DFT results

[DFT (PBEsol)] monoclinic La3Ni4Ga2 (space group C2/m, No. 12), ε_biax = -1.6% in the (100) plane: DOS near EF (about ±0.2 eV) = 0.810 states/eV per atom, strain energy = 2.997 meV atom⁻¹, half-trace of the in-plane stress tensor (compression negative) = -1.403 GPa
[DFT (PBEsol)] rhombohedral Ti2V2C3 (space group R3m, No. 160), at a pressure of 6 GPa: DOS near EF (about ±0.2 eV) = 0.472 states/eV per atom
[v2-sregTM] orthorhombic ScCu3O6 (space group Cmmm, No. 65), -0.5% strain applied along the [010] axis: DOS near EF (about ±0.2 eV) = 0.663 states/eV per atom
[DFT (PBEsol)] Eu2AgAuAs2 (space group P-6m2): DOS near EF (about ±0.2 eV) = 1.369 states/eV per atom, degree of spin polarisation around EF = 97.41 %, largest local spin magnetic moment μ_spin = 6.575 Bohr magnetons